Calculations on CaAg2NpCl8 (space group P2/m) with r2SCAN+rVV10 yield a m*_DOS (electrons) of 23 m_0, an electron effective density of states (Nc) at 300 K of 2.8e+21 cm⁻³, an E(next same-spin CB) − E(lowest CB) of 0.04 eV, a m_h* of 2.3 m_0, a valence-band density-of-states effective mass of 4.1 m_0 and a N_V (300 K) of 2.1e+20 cm⁻³.

With r2SCAN+rVV10, we obtain for tetragonal SnLa4Te3 (space group I4/mmm) a La 5d projected DOS at the Fermi level (states/eV per La atom) of 0.62, a La 4f projected DOS at the Fermi level (states/eV per La atom) of 0.13, a Sn 5s projected DOS at the Fermi level (states/eV per Sn atom) of 0.004, a Sn 5p projected DOS at the Fermi level (states/eV per Sn atom) of 0.20, a Te 5s projected DOS at the Fermi level (states/eV per Te atom) of 0.003 and a Te 5p projected DOS at the Fermi level (states/eV per Te atom) of 0.055.

Calculations on Rb3Ce2AcTe6 (space group C2/m) with r2SCAN+rVV10 yield a ΔE_hull of 3 meV atom⁻¹, a cohesive energy of 4.20 eV per atom, a density ρ of 5.18 g/cm3 and a DFT+SOC formation energy of -1.687 eV per atom.

Calculations on tetragonal AlCu3Ba2Ge4 (space group P-4m2) with DFT (r2SCAN) yield a lightness (L*) of 71, a CIE a* of 0.00, a b* (CIELAB color) of -4 and a C* of 4.

With DFT (r2SCAN), we obtain for Ti6IrAu (space group Pm-3) a free-carrier plasma frequency of 3.00 eV, a root mean square (RMS) electron velocity on the Fermi surface of 2.77 ×10⁵ m/s, a resistivity–mean free path product (ρλ) of 16.3 ×10⁻¹⁶ Ω m² and a spin polarization of the current of 18 %.

With DFT (r2SCAN), we obtain for hexagonal ordered MgZrGa0.5Al0.5 (space group P-6m2) a Zr 4d projected DOS at the Fermi level (states/eV per Zr atom) of 0.72, a Ga 4s projected DOS at the Fermi level (states/eV per Ga atom) of 0.003, a Ga 4p projected DOS at the Fermi level (states/eV per Ga atom) of 0.075 and an Al 3p projected DOS at the Fermi level (states/eV per Al atom) of 0.062.

With r2SCAN+rVV10 shifted to the HSE06 gap, we obtain for triclinic C14H15NO2 (space group P-1) a refractive index at 589 nm nearly normal to the bc plane of 1.58, a RI at 589 nm (vibration direction 44° from b) of 1.91 and a refractive index at 20° from [001] at a wavelength of 589 nm of 2.17.

With hybrid DFT (HSE06), we obtain for C4H6FKN2O6S (space group P-1) a theoretical smallest valence-to-conduction band separation at the same k-point of 5.72 eV and a theoretical band gap including spin-orbit coupling of 5.70 eV.

With DFT (r2SCAN), we obtain for orthorhombic PdCsH2 (space group Cmcm) a free-carrier plasma frequency of 2.62 eV, a root mean square (RMS) electron velocity on the Fermi surface of 6.94 ×10⁵ m/s, a resistivity–mean free path product (ρλ) of 55.3 ×10⁻¹⁶ Ω m², a smallest principal plasma frequency of 0.54 eV, an ω_p,max of 4.43 eV and a ρ_0λ along the best axis of 20.5 ×10⁻¹⁶ Ω m².

With DFT (r2SCAN), we obtain for hexagonal ordered Ta0.5Nb1.5S3 (space group P6322) a mean Bader effective charge Q_B of Ta of 1.74 e, a mean Bader effective charge Q_B of Nb of 1.50 e and a mean Bader effective charge Q_B of S of -1.04 e.

With r2SCAN+rVV10, we obtain for orthorhombic ScLuS2Cl2 (space group Pmm2) an in-plane electron mass of 1.4 m_0, a m*_DOS (electrons) of 2.2 m_0, an electron effective density of states (Nc) at 300 K of 8.2e+19 cm⁻³, a spacing of the two lowest CBs of 0.29 eV, a m_h* of 0.81 m_0 and an in-plane hole effective mass m*_h,∥ of 0.54 m_0.

Calculations on KFeAs2O7 (space group P-1) with r2SCAN+U yield a conduction-band effective mass of 22.00 m_0.

With r2SCAN+rVV10, we obtain for La3YTe6 (space group Pnnm) a formation energy of -1.84 eV per atom.

Experiment gives SnS (Pnma) a formation enthalpy of -105 kJ/mol. Calculations on orthorhombic SnS (space group Cmcm) with r2SCAN+rVV10 yield a formation energy of -0.41 eV per atom.

Calculations on Rb3Cd2Br3Cl4 (space group Immm) with r2SCAN + spin-orbit coupling yield a valence-band spin-splitting energy of 0.00 meV, a k-linear spin-splitting coefficient of the valence band of 0.00 eV Å, a CB spin splitting of 0.00 meV and a conduction-band spin-splitting coefficient α of 0.00 eV Å.

With DFT (r2SCAN), we obtain for tetragonal Ni2FeTi (space group P4/mmm) a 3d-projected electron count per Ti site in the occupied bands of 3.0, a DOS-weighted average of E − E_F over occupied Ti 3d states of -2.72 eV, a 3d-projected electron count per Fe site in the occupied bands of 6.8, a DOS-weighted average of E − E_F over occupied Fe 3d states of -2.80 eV, a 3d-projected electron count per Ni site in the occupied bands of 8.8 and a DOS-weighted average of E − E_F over occupied Ni 3d states of -2.53 eV.